Calculated properties

RuIr₃Cu₂B₃ (space group No. 38) by r2SCAN => DOS at E_F with SOC 0.45 per eV per atom, E_coh with spin-orbit coupling 5.93 eV per atom
Am2TiO4 (space group I4/mmm) by r2SCAN+U => interband ε_2 at 3 eV 2.9, interband ε_2 at 5 eV 3.8
ordered Sn₁.₅Ge₀.₅S₃ (space group No. 11) by r2SCAN+rVV10 => electron mass parallel to the b-axis 0.67 m0, electron effective mass m_e* at 11° from a 1.1 m0, electron effective mass at 11° from the normal to the ab plane 4.9 m0
TaNb6W (space group P4/mmm) by r2SCAN => computed band gap 0.00 eV
Ta₂WMo₈ (space group No. 12) by r2SCAN => hyperbolic window width 0.00 eV, average interband ε₂ between 800 and 2500 nm 33
CuGaCr₄Te₈ (space group No. 216) by r2SCAN+rVV10 => average volume per atom 25.7 Å3/atom
KCuSe (space group No. 63) by r2SCAN+rVV10 => K 3p PDOS per atom integrated over occupied states 6.0, occupied K 3p band centre relative to the VBM -14.12 eV, Cu 3d PDOS per atom integrated over occupied states 9.7, occupied Cu 3d band centre relative to the VBM -2.24 eV, Se 4p PDOS per atom integrated over occupied states 5.1, occupied Se 4p band centre relative to the VBM -2.55 eV
Ni₇Ir₂Cu₂ (space group No. 2) by r2SCAN => average net Bader charge per Ni atom 0.10 e, average net Bader charge per Ir atom -0.49 e, average net Bader charge per Cu atom 0.14 e